Computed values

compound  system  functional  clamped-ion piezoelectric constant e33 [C/m²]  internal-strain part of the piezoelectric stress constant e33 [C/m²]  elastic constant C33 without internal-strain relaxation [GPa]
wurtzite AlN with Be on 25% of the cation sites and Si on 25% of the cation sites  stress-free, one quasi-random Al24Be12Si12N48 cell, single domain  r2SCAN+rVV10  -0.53  1.63  534
wurtzite AlN with Mg on 12.5% of the cation sites and compensating vacancies on 4.17% of the N sites  stress-free, one quasi-random Al42Mg6N46 cell, single domain  r2SCAN+rVV10  -0.32  2.04  417
GaN (wurtzite), Sr content 4.17% and Hf content 4.17% of cation sites  stress-free, one quasi-random Ga44Sr2Hf2N48 cell, single domain  r2SCAN+rVV10  -0.87  1.83  426
wurtzite-structure GaN with 16.7% of its cation sites occupied by Gd  (0001) film at -2% biaxial strain, one quasi-random Ga40Gd8N48 cell, single domain  r2SCAN+rVV10  -0.99  1.75  412
polar orthorhombic (Pca21) ZrO2 with Ba on 3.12% of the cation sites and compensating vacancies on 1.56% of the O sites  (111) film at +3% biaxial strain, one quasi-random Zr31BaO63 cell, single domain, axis 1 the long one and 3 along the polarization as counted from fluorite  r2SCAN+rVV10  0.58  -2.44  393
polar orthorhombic (Pca21) HfO2 with Si on 3.12% of the cation sites and Ti on 3.12% of the cation sites  stress-free, one quasi-random Hf30SiTiO64 cell, single domain, axis 1 the long one and 3 along the polarization as counted from fluorite  r2SCAN+rVV10  0.59  -2.39  462
Al0.75Sc0.25N (wurtzite), Zn content 8.33% and Si content 8.33% of cation sites  stress-free, one quasi-random Al28Sc12Si4Zn4N48 cell, single domain  r2SCAN+rVV10  -0.57  2.69  399
polar Pca2₁ HfO2 containing Ba on 6.25% of cation sites together with compensating O-site vacancies on 3.12% of O sites  (001) film at +2% biaxial strain, one quasi-random Hf30Ba2O62 cell, single domain, axis 1 the long one and 3 along the polarization as counted from fluorite  r2SCAN+rVV10  0.50  -2.61  406
polar Pca2₁ HfO2 containing Ba on 3.12% of cation sites together with compensating O-site vacancies on 1.56% of O sites  (111) film at 0% biaxial strain, one quasi-random Hf31BaO63 cell, single domain, axis 1 the long one and 3 along the polarization as counted from fluorite  r2SCAN+rVV10  0.58  -2.02  439
wurtzite AlN with Ca on 12.5% of the cation sites and compensating vacancies on 4.17% of the N sites  stress-free, one quasi-random Al42Ca6N46 cell, single domain  r2SCAN+rVV10  -0.34  2.03  406
vacancy-compensated HfO2:Al (space group Pca21, 6.25 at.% Al on a cation basis, 1.56% of O sites empty, dopants filling neighboring cation planes ⊥ c in turn)  stress-free, Hf30Al2O63 cell, single domain, axis 1 the long one and 3 along the polarization as counted from fluorite  r2SCAN+rVV10  0.58  -1.99  456
GaN (wurtzite), Mg content 12.5% and Hf content 12.5% of cation sites  stress-free, one quasi-random Ga36Mg6Hf6N48 cell, single domain  r2SCAN+rVV10  -0.79  2.32  404